Computed values

| Formula | Space group | Case | Theory | Remark | Result |
|---|---|---|---|---|---|
| Ta2W2MoSi10 | Fmm2 | - | HSE06 | - | density of states within about 0.4 eV of the Fermi energy 0.175 states/eV per atom |
| La2Rh4AlGe3 | P-4m2 | V(Rh) (q = 0) (site 3 of 3), supercell of 30 atoms | PBEsol | - | density of states within about 0.4 eV of the Fermi energy 0.610 states/eV per atom |
| Ca3MgPd8 | R3m | Ti(Ca) (next to 3 Ca, 1 Mg and 12 Pd), 1 of 12 replaced | PBEsol | - | density of states within about 0.4 eV of the Fermi energy 0.641 states/eV per atom; spin polarization ratio near the Fermi energy 1.82 %; total spin magnetic moment of the cell 0.661 μB; largest atomic spin magnetic moment 0.385 μB |
| TaNb5Ir2 | P-4m2 | Nb(Ir) (q = 0), supercell of 32 atoms | PBEsol | - | density of states within about 0.4 eV of the Fermi energy 0.746 states/eV per atom |
| Ca2PdCuAl4 | Amm2 | V(Ca) (q = 0) (next to 10 Al and 3 Pd), supercell of 32 atoms | r2SCAN | - | density of states within about 0.4 eV of the Fermi energy 0.381 states/eV per atom |
| Mo3Zn | Pm-3n | Cd(Zn), 1 of 8 replaced | r²SCAN+SOC | - | density of states within about 0.4 eV of the Fermi energy 0.657 states/eV per atom |
| Ti4SiN2 | Cmcm | - | r²SCAN+D3(BJ) | - | density of states within about 0.4 eV of the Fermi energy 0.484 states/eV per atom |
| Co3CSn | R-3m | - | r2SCAN | - | density of states within about 0.4 eV of the Fermi energy 0.472 states/eV per atom; spin polarization ratio near the Fermi energy -34.84 %; largest atomic spin magnetic moment 0.995 μB |
| Zr6CoIn2 | P-62m | - | r2SCAN | - | density of states within about 0.4 eV of the Fermi energy 1.061 states/eV per atom |
| Nb2V3Fe | P63/mmc | - | PBEsol | - | density of states within about 0.4 eV of the Fermi energy 1.029 states/eV per atom; G_VRH 72.47 GPa; Young's modulus (Voigt–Reuss–Hill average) 195.6 GPa; stiffness matrix element C11 314.1 GPa; stiffness matrix element C12 140.9 GPa; stiffness matrix element C13 186.1 GPa |
| Mg2Ni3As | P63/mmc | In(Mg), 1 of 12 replaced | AM05 | - | density of states within about 0.4 eV of the Fermi energy 0.528 states/eV per atom |
| Si4CGe3 | Pmm2 | P(Si) (site 8 of 8), doped with 6.25% phosphorus | MVS | - | density of states within about 0.4 eV of the Fermi energy 0.107 states/eV per atom |
| LaIn2Sn | P4/mmm | Zn(In), 1 of 16 replaced | HSE06 | - | density of states within about 0.4 eV of the Fermi energy 0.421 states/eV per atom |
| In6P2As3Sb | P3m1 | - | HISS | - | density of states within about 0.4 eV of the Fermi energy 0.350 states/eV per atom |
| La6Sn2NO | Fm-3m | C(N), 1 of 4 replaced | mBEEF | - | density of states within about 0.4 eV of the Fermi energy 0.744 states/eV per atom |
| Co2NiAgAl4 | C2/m | Ir substituting for Co, 1 in 8 | BLYP | - | density of states within about 0.4 eV of the Fermi energy 0.449 states/eV per atom |
| Y4Sb3S | Cmmm | neutral Y interstitial, 32-atom cell | HSE12 | - | density of states within about 0.4 eV of the Fermi energy 0.263 states/eV per atom |
| LiBa4Ru3O12 | Im-3m | V(O) (q = 0) (next to 1 Li and 1 Ru), supercell of 40 atoms | r2SCAN | not the ground state; doubtful: the cells may be in different spin or electronic states, so their differences needn't come from the stated change | density of states within about 0.4 eV of the Fermi energy 0.476 states/eV per atom; spin polarization ratio near the Fermi energy 33.82 %; total spin magnetic moment of the cell 8.932 μB; largest atomic spin magnetic moment 1.125 μB |
| Mg6Si2N | Fm-3m | - | LDA | - | density of states within about 0.4 eV of the Fermi energy 0.350 states/eV per atom |
| Ru7Ir5 | P3m1 | Co(Ru) (site 4 of 7), doped with 14.3% cobalt | optB86b-vdW+SOC | - | density of states within about 0.4 eV of the Fermi energy 0.996 states/eV per atom; total spin magnetic moment of the cell 1.116 μB; largest atomic spin magnetic moment 1.127 μB; maximum magnitude of the site-projected orbital moment 0.059 μB |
| U2Ir2Sn | P4/mbm | In substituting for Sn, 25% In | HSE06 | - | density of states within about 0.4 eV of the Fermi energy 0.570 states/eV per atom; spin polarization ratio near the Fermi energy 24.67 %; largest atomic spin magnetic moment 1.888 μB |
| Cu2ZrAs2 | P-3m1 | - | SG4 | - | density of states within about 0.4 eV of the Fermi energy 0.219 states/eV per atom |
| ZnB2CrO6 | R-3 | neutral Cr vacancy, 40-atom cell | HSE06 | - | density of states within about 0.4 eV of the Fermi energy 0.068 states/eV per atom; spin polarization ratio near the Fermi energy 100 %; total spin magnetic moment of the cell 2 μB; largest atomic spin magnetic moment 1.816 μB |
| Ba2IrBiN | P4/mmm | Pt(Ir), 1 of 6 replaced | optPBE-vdW | - | density of states within about 0.4 eV of the Fermi energy 0.411 states/eV per atom |